First-principles data

1. ordered In$_{0.375}$Al$_{0.625}$P (R3m), Si atom occupying a P lattice site (site 1 of 8), 1 out of 24: r²SCAN energy of substitution 2.2 eV
2. double perovskite Ba$_{2}$YSbO$_{6}$, Er atom occupying an Y lattice site, 1 out of 4: GGA-PBEsol energy of substitution 0.9 eV
3. Sc6RuTe2 (P31m), Y substituting for Sc (11-fold site), 1 in 18: r²SCAN energy of substitution -0.2 eV
4. Ag5Al3 (R3m), Ga substituting for Al (site 1 of 3), 1 in 12: r²SCAN energy of substitution 0.2 eV